Simulation summary

compound, symmetry, system, expt., method, remark, E_f [eV per atom]
TaSiC2, P3m1, -, -, DFT-PBE, -, -0.02
rocksalt ZrN, -, -, formation enthalpy = -87 kcal/mol (298 K), DFT-PBEsol, -, -1.97
L12 Ni₃Fe, "Pm3̄m, cubic", -, -, DFT (LDA), -, -0.07
Ca₅Fe₂V₃O₁₄ (calcium iron vanadium oxide), "P1, triclinic", -, -, PBE+U, -, -2.74
Pt₂ZnSe₃ (platinum zinc selenide), "P3̄m1, trigonal", -, -, DFT (LDA), -, -0.39
Sc2TaNbO8, P1, -, -, MACE-MPA-0 (machine-learned potential), -, -3.24
In3ScO6, R3, -, -, DFT-PBEsol, doubtful: it includes the strain energy of another functional's geometry, -2.10
SrTiO₃ (strontium titanium oxide), "P4mm, tetragonal", -, SrTiO3 (Pm-3m): formation enthalpy = -400.9 kcal/mol (298 K), r²SCAN+D3(BJ)-ATM, -, -3.50
K₅AuPSb, "P6₃mc, hexagonal", -, -, DFT-PBE, doubtful: it includes the strain energy of another functional's geometry, -0.46
MgSnO₃ (magnesium tin oxide), "C2/m, monoclinic", -, -, DFT-PBE, -, -2.04
Ba-Mn-Sn compound BaMnSn₂, "I4/mmm, tetragonal", -, -, PET-OMat-S (machine-learned potential), -, -0.21
IrNiSi₄ (iridium nickel silicide), "P4/mmm, tetragonal", -, -, DFT (LDA), -, -0.50
Mo₃ReS₈ (molybdenum rhenium sulfide), "P6̄m2, hexagonal", -, -, PBE+D3(BJ), -, -0.85
Na₂VCS, "P6̄m2, hexagonal", -, -, DFT-PBEsol, -, 0.14
Ni₄SiGe₃, "Pm, monoclinic", -, -, DFT (r2SCAN), -, -0.32
La2CuMg, P4/mmm, -, -, DFT-PBE, -, -0.12
HfMoSe₂Te₂, -, sheet, -, AM05, -, -0.59
FeNiSi4, R-3m, -, -, DFT-PBEsol, -, -0.48
rutile-type SiO₂, -, -, "formation enthalpy = -874.4 kJ/mol (stishovite, 298 K)", SevenNet-0+D3(BJ) (machine-learned potential), -, -2.77
TiV₂AlC₂ (titanium vanadium aluminum carbide), "P6₃/mmc, hexagonal", -, -, DFT-PBE, -, -0.62
Eu₄HgSnS₆ (europium mercury tin sulfide), "P3̄m1, trigonal", -, -, PET-OMat-S (machine-learned potential), -, -1.49
NbMo₂ReS₈ (niobium molybdenum rhenium sulfide), "P3m1, trigonal", -, -, PBE+D3(BJ), -, -0.90
Ag2CuSn, Pmm2, -, -, PBE+SOC, doubtful: it includes the strain energy of another functional's geometry, 0.06
LiAg₃O₂ (lithium silver oxide), "Pn3̄m, cubic", -, -, DFT (LDA), doubtful: it includes the strain energy of another functional's geometry, -0.39
CdNiPCl, "I4̄m2, tetragonal", -, -, DFT (LDA), doubtful: it includes the strain energy of another functional's geometry, -0.05
ZrReS₂Se₂, "P6̄m2, hexagonal", -, -, PET-OMat-S (machine-learned potential), doubtful: it includes the strain energy of another functional's geometry, -0.65
B2 TaMo, -, -, -, PET-OMat-S (machine-learned potential), -, -0.18
KAgCl₂ (potassium silver chloride), "P3̄m1, trigonal", -, -, SCAN, -, -1.37
Mn₂STe, "Pm, monoclinic", -, -, DFT-PBE, doubtful: it includes the strain energy of another functional's geometry, -0.35
Zn4ZrP2Bi2, P4/mmm, -, -, MACE-MPA-0 (machine-learned potential), -, -0.10
Ba₂HgMgO₄ (barium mercury magnesium oxide), "P4/mmm, tetragonal", -, -, DFT-PBEsol, -, -2.12
AgO (silver oxide), "P4₂/mmc, tetragonal", -, AgO (P21/c): formation enthalpy = -3 kcal/mol (298 K), DFT (LDA), -, -0.32